{"formula": "Au14CuGe", "sg": "Amm2", "case": "neutral point defect Ge_Au (site 4 of 7), vs. pure elements, 32 atoms/cell", "xc": "r²SCAN+SOC", "remark": "doubtful: it includes the strain energy of another functional's geometry", "E_f [eV]": 0.49}
{"formula": "Sr2PtNiO6", "sg": "R-3", "case": "neutral O vacancy, 40-atom cell, from the pure elements", "xc": "r2SCAN meta-GGA", "E_f [eV]": 1.29}